MgS (Pmmn), Au substituting for Mg (site 2 of 2), substituted fraction x = 1/24 / r2SCAN / net spin moment of the cell 1 μB / largest spin moment on one atom 0.288 μB
ordered Cd0.5Hg0.25Zn0.25Te (Amm2), vanadium substituting for Zn, substituted fraction x = 1/4 / LDA (remark: doubtful: the moment doesn't fit the electron count, so bands are partly filled on this k-mesh) / net spin moment of the cell 2.75 μB / largest spin moment on one atom 2.668 μB
chalcopyrite MgGeP2, Hf substituting for Mg, substituted fraction x = 1/8 / r2SCAN+D3(BJ) (remark: doubtful) / net spin moment of the cell 1.93 μB / largest spin moment on one atom 0.510 μB
Ba3Mn2WO9 (P-3m1), neutral Li interstitial, 30-atom cell / r2SCAN+rVV10 / net spin moment of the cell 17 μB / largest spin moment on one atom 3.742 μB
K3H2F (I4/mmm), neutral vacancy on the K sublattice (next to 4 F and 2 H), supercell of 30 atoms / AM05 / net spin moment of the cell 1 μB / largest spin moment on one atom 0.135 μB
SrPO3F (P2_1/c), S substituting for F, substituted fraction x = 1/4 / optB88-vdW / net spin moment of the cell 1 μB / largest spin moment on one atom 0.662 μB
Rb2ZrF6 (P-3m1), S substituting for F, 1 in 18 / HLE17 / net spin moment of the cell 0.997 μB / largest spin moment on one atom 0.582 μB
SeO2 (Pmc2_1), Al substituting for Se (site 2 of 2), substituted fraction x = 1/8 / PBEsol+D3 / net spin moment of the cell 1 μB / largest spin moment on one atom 0.739 μB
Sr2H3B5O11 (C2), neutral vacancy on the B sublattice (site 3 of 3), supercell of 42 atoms / AK13 / net spin moment of the cell 1 μB / largest spin moment on one atom 0.694 μB
monoclinic WO3 (P2_1/c), Si substituting for W (site 2 of 2), substituted fraction x = 1/8 / r2SCAN / net spin moment of the cell 2 μB / largest spin moment on one atom 0.708 μB
Na2YTlBr6 (R3), Co substituting for Tl, substituted fraction x = 1/4 / PBEsol / net spin moment of the cell 2 μB / largest spin moment on one atom 1.885 μB
wurtz-stannite Cu2CdSiSe4, Ta substituting for Cd, substituted fraction x = 1/4 / AK13 / net spin moment of the cell 1 μB / largest spin moment on one atom 0.885 μB
orthorhombic MoO3, Au substituting for Mo, doped with 25% gold / rVV10 / net spin moment of the cell 1.041 μB / largest spin moment on one atom 0.569 μB
SrRhO6At (P312), neutral H interstitial, supercell of 27 atoms / AM05+SOC / net spin moment of the cell 0.996 μB / largest spin moment on one atom 0.279 μB / largest orbital moment on one atom, in size 0.004 μB
CdZn3STe3 (Pmm2), Sb substituting for Te (next to 2 Cd and 2 Zn), 1 in 12 / r2SCAN (remark: doubtful: the moment doesn't fit the electron count, so bands are partly filled on this k-mesh) / net spin moment of the cell 0.778 μB / largest spin moment on one atom 0.193 μB
Mg2GaAl3O8 (R3m), P substituting for O (next to 3 Al and 1 Mg), 1 in 32 / LDA / net spin moment of the cell 0.999 μB / largest spin moment on one atom 0.304 μB
ordered Al0.75Ga0.25Sb0.75As0.25 (R3m), neutral Al antisite on the As site, supercell of 32 atoms / r2SCAN (remark: doubtful: the moment doesn't fit the electron count, so bands are partly filled on this k-mesh) / net spin moment of the cell 0.888 μB / largest spin moment on one atom 0.066 μB
ordered Ga0.875Al0.125Te0.5Se0.5 (P3m1), Ge substituting for Ga (site 5 of 7), substituted fraction x = 1/21 / MS1 (remark: doubtful) / net spin moment of the cell 0.500 μB / largest spin moment on one atom 0.066 μB
K2NaInP2 (C2/c), C substituting for P, substituted fraction x = 1/8 / DD-RSH-CAM / net spin moment of the cell 1 μB / largest spin moment on one atom 0.374 μB
ordered WSe0.5Te1.5 (P-6m2), vanadium substituting for W (site 1 of 3), substituted fraction x = 1/12 / rVV10 (remark: doubtful) / net spin moment of the cell 0.128 μB / largest spin moment on one atom 0.081 μB
CsLiHgSe2 (Cmme), Cu substituting for Hg, substituted fraction x = 1/6 / r2SCAN / net spin moment of the cell 1 μB / largest spin moment on one atom 0.241 μB
pyrite-type MgO2, B substituting for O, substituted fraction x = 1/32 / PBEsol / net spin moment of the cell 1 μB / largest spin moment on one atom 0.121 μB
NiCl2 (P6_3mc), S substituting for Cl (site 2 of 2), substituted fraction x = 1/16 / MGGAC / net spin moment of the cell 14.99 μB / largest spin moment on one atom 1.638 μB
SrZnO2 (R-3m), P substituting for O, substituted fraction x = 1/14 / PBEsol / net spin moment of the cell 1 μB / largest spin moment on one atom 0.264 μB
CuAl2O4 (I41/amd), Fe substituting for Al, 1 in 8 / HSEsol / net spin moment of the cell 5 μB / largest spin moment on one atom 0.988 μB
MgB2F8 (C2/m), neutral vacancy on the F sublattice (site 1 of 3), supercell of 33 atoms / rVV10 / net spin moment of the cell 1 μB / largest spin moment on one atom 0.143 μB
AcOBr (P4/nmm), Se substituting for Br, doped with 6.25% selenium / r2SCAN / net spin moment of the cell 1 μB / largest spin moment on one atom 0.652 μB
NiTa2O6 (P42/mnm), Cr substituting for Ni, 1 in 4 / r2SCAN (remark: doubtful: the moment doesn't fit the electron count, so bands are partly filled on this k-mesh) / net spin moment of the cell 8.665 μB / largest spin moment on one atom 3.004 μB
CsBe2I5 (C2), S substituting for I (site 1 of 3), 1 in 20 / TM / net spin moment of the cell 1 μB / largest spin moment on one atom 0.411 μB
antifluorite Mg2Ge, Ti substituting for Mg, substituted fraction x = 1/32 / DSH / net spin moment of the cell 2 μB / largest spin moment on one atom 0.905 μB
La2Sn2O7 pyrochlore, As substituting for O (next to 4 La), substituted fraction x = 1/28 / r2SCAN / net spin moment of the cell 1 μB / largest spin moment on one atom 0.447 μB
CaTiGeO5 (C2/c), Bi substituting for Ge, substituted fraction x = 1/4 / SOGGA / net spin moment of the cell 1 μB / largest spin moment on one atom 0.230 μB